Computed values

1. trigonal Al2 La1 O6 Yb1 (space group No. 164), at 10 gigapascals: DFT-PBEsol conduction-band effective mass 0.40 m_0
2. rhombohedral In3 O6 Sc1 (space group No. 146): mBJ conduction-band effective mass 0.37 m_0